DFT results

PBEsol on r²SCAN geometries predicts that Rh on Ru's site in Ru2Al3 (I4/mmm) (remark: not checked against measurements) has a solution energy of Rh relative to bulk Rh and bulk Ru of -0.83 eV.

RPBE//r²SCAN+rVV10 gives the reaction 1/2 F2(g) → F(surface) on Ag(100) slab, initially bare, with F surface coverage of 12.0 atoms per square nanometre (1.33 nm² surface cell) (remark: r2SCAN+rVV10 missed its lab check; a rebuilt layer, which a real surface needn't reach) a ΔE_r averaged over coverage from 0 to this value of -2.04 eV and an average reaction energy from 9.0 per nm² to this coverage of -1.97 eV.

r²SCAN+rVV10 gives the band of the Si-N stretch of NH bonded to Hf and Si (mixed with the motion of the slab's own bonds; twist of NH2 bonded to Hf and Si; 2 modes per cell) at the reacting site before the step N-Hf(NH2)(NMe2)2* + NH3 → N-Hf(NH2)2(NMe2)* + HNMe2 (earlier: Hf(NMe2)4 binds at N-H and loses NMe2 as HNMe2, then NH3 replaces the grafted group's NMe2 with NH2, releasing HNMe2) on β-Si3N4(0001) with 6.0 NH2 and 6.0 NH per nm² (1.5 nm² cell) (remark: such values missed their lab check in r2SCAN+rVV10) a position of the band's lowest-lying mode in the harmonic approximation of 886 cm⁻¹ and a highest harmonic frequency in the band of 912 cm⁻¹.

rev-vdW-DF2 predicts that the band of the Si-O stretch of O bonded to Hf and Si (mixed with the Hf-O stretch of O bonded to Hf and Si; one mode per cell) at the reacting site after the step O-H* + HfCl4 → O-HfCl3* + HCl on Si0.5Ge0.5(100) decorated with OH on each dimer's Si atom and H on its Ge atom, zigzag along the row (cell area 1.2 nm²) (remark: one random arrangement of the alloy; the product may have lower forms) has a bond length averaged over the stretching bonds of 1.685 Å.

r²SCAN+rVV10//rev-vdW-DF2 gives CH3N(CH)CH3* → CH3N(CH)CH2* + H* on Al/Ru-terminated RuAl(110) (remark: not checked against measurements; the slab's lower magnetic state isn't used) a ΔE_rxn (species adsorbed separately) of -0.11 eV.

r2SCAN gives an O atom (bonded to 3 Ga; 2.43 Å from the defect) at interstitial H (charge -1; as H on metal; nearest metals Ga at 1.7 Å, Ga at 1.8 Å, Ga at 2.7 Å, Ga at 2.9 Å and Zn at 3.2 Å) in In-Ga-Zn oxide (amorphous, 1:4:1 metal atomic ratio) (remark: not checked against measurements; a learned potential made the glass; usually not the lowest form at this charge; without the cell's charged background, about 0.2 eV higher per unit of positive charge; with the core hole its sign may differ) an initial-state O 1s core-level binding energy shift relative to the O average in the defect-free film of -0.20 eV and an initial-state ΔBE(O 1s) vs. the same atom without the defect of -0.49 eV.

rev-vdW-DF2 gives an ordered monolayer of the phosphonic acid C4H11O3P (R-PO(OH)2 → RPO3H* + ½ H2, R = butyl) on bare (100) surface of TiC (4.29 molecules/nm², 2 per cell) (remark: this kind of calculation missed its lab check) a film thickness from the topmost atom of the uncoated substrate to the topmost atom of the monolayer, ignoring hydrogen of 7.2 Å.

rev-vdW-DF2 predicts that *CH3CH2I → *CH2CH2I + *H on Mo(110) predosed with fluorine to 10.7 atoms nm⁻² (surface cell area 1.12 nm²) (remark: this method missed its lab check on clean surfaces' barriers; the layer has a lower arrangement that the search missed; the barrier may be too high, as the path starts above the reactants' lowest state; the layer rearranges into a higher form than its reference, and a lower one may exist; any barrier to entering the layer is left out) has an E_TS relative to the gas-phase reactant of -0.05 eV.